Calculated properties

## 180° DW on (010) in o-HfO2 (Pca21), with the tetragonal pattern reversed and the polar layers in register, which is locally Pbca, strained across the polar axis by 0% along a and +1.5% along b
r²SCAN+rVV10 results
d_mean(Hf) inside a domain: 2.150 Å
mean Hf bond length at the domain wall: 2.148 Å
average bond distance around Hf in the transition state of domain-wall migration: 2.177 Å